DFT results

compound & system & functional & maximum spin magnetic moment on a single atom [Bohr magnetons] \\
\hline
double perovskite Ca2FeOsO6 & (010) facet, 5.5 Å film & r²SCAN & 3.733 \\